Cs2IrCl4Br2(1 0 0) surface [I4/mmm, tetragonal], 11.1 Å thick film by DFT (r2SCAN) -> density of states within about 0.2 eV of the Fermi level 0.529 states/eV per atom, spin polarisation near the Fermi level -89.13 %, largest spin moment on one atom 0.636 μB
cubic MgRhCuSn (110) surface [F$\bar{4}$3m], slab thickness = 4.4 Å by BEEF-vdW (remark: doubtful) -> density of states within about 0.2 eV of the Fermi level 0.611 states/eV per atom
Y3ScAl4 [P4/mmm], (110) surface, 9.9 Å film by HSEsol -> density of states within about 0.2 eV of the Fermi level 0.415 states/eV per atom
cubic ZrRhCuIn (110) surface [F$\bar{4}$3m], slab thickness = 6.8 Å by hybrid DFT (HSE06) -> density of states within about 0.2 eV of the Fermi level 0.453 states/eV per atom
tetragonal CaHf$_{2}$Ir$_{2}$ [I4/mmm] by EV93 -> density of states within about 0.2 eV of the Fermi level 0.660 states/eV per atom
Zr2Co2Sn [P4/mbm], (100) surface, 10.6 Å film by DFT-LDA -> density of states within about 0.2 eV of the Fermi level 0.736 states/eV per atom
rhombohedral TaNb$_{2}$C$_{2}$ (11$\bar{2}$0) surface [R$\bar{3}$m], slab thickness = 4.7 Å by hybrid DFT (HSE06) -> density of states within about 0.2 eV of the Fermi level 0.535 states/eV per atom
tetragonal FeRhNi$_{2}$ (100) surface [I4/mmm], slab thickness = 3.6 Å by DFT (r2SCAN) -> density of states within about 0.2 eV of the Fermi level 1.034 states/eV per atom, spin polarisation near the Fermi level -64.91 %, largest spin moment on one atom 3.330 μB
CdSnZn2Te4 [C2/m] by hybrid DFT (HSE06) -> density of states within about 0.2 eV of the Fermi level 0.118 states/eV per atom
tetragonal YHfSb [P4/nmm] by optB86b-vdW -> density of states within about 0.2 eV of the Fermi level 0.824 states/eV per atom
Sc3Hf2ZrN6 [C2/m], (010) surface, 14.3 Å film by TM -> density of states within about 0.2 eV of the Fermi level 0.375 states/eV per atom
Co4Pd [P-3m1] by DFT (PBEsol) -> density of states within about 0.2 eV of the Fermi level 0.838 states/eV per atom, spin polarisation near the Fermi level -59.86 %, shear modulus (Hill average) 105.2 GPa, Young's modulus (Hill average) 274.0 GPa, elastic constant C11 394.3 GPa, elastic constant C12 172.0 GPa
cubic CrIrAl$_{2}$ (110) surface [Fm$\bar{3}$m], slab thickness = 6.4 Å by DFT (PBEsol) -> density of states within about 0.2 eV of the Fermi level 0.499 states/eV per atom, largest spin moment on one atom 3.171 μB
triclinic Ag$_{7}$Cu$_{2}$ [P$\bar{1}$] by r2SCAN+SOC -> density of states within about 0.2 eV of the Fermi level 0.247 states/eV per atom
rhombohedral Sc$_{4}$Ru$_{3}$Ga (10$\bar{1}$0) surface [R$\bar{3}$m], slab thickness = 3.9 Å by hybrid DFT (HSE06) -> density of states within about 0.2 eV of the Fermi level 0.412 states/eV per atom
Ca$_{2}$N, film with its surfaces parallel to the (11$\bar{2}$0) planes, roughly 7 Å in thickness, outermost Ca sites occupied by Ba by DFT-LDA -> density of states within about 0.2 eV of the Fermi level 0.444 states/eV per atom